Computed values

As dangling bond backed by one each of As, Ga and In, with an Cl atom added, near the interface of Al2O3 on As-terminated In0.5Ga0.5As(001), 1.3 Å into the In0.5Ga0.5As from interface 2, the lower As-terminated (001) face of In0.5Ga0.5As against Al2O3
functional: HISS
remark: one site in one model; shallow levels aren't counted; a lower structure may be missing; the passivant also bonds to other atoms; the passivant doesn't stay bonded at the defect; the defect moves or rebonds away from this site; a nearby site is lower; a lower state of another sort isn't counted; the carrier is trapped on other atoms nearby
stable charge with the Fermi level at the VBM of In0.5Ga0.5As: 1 e
stable charge with the Fermi level at the CBM of In0.5Ga0.5As: -2 e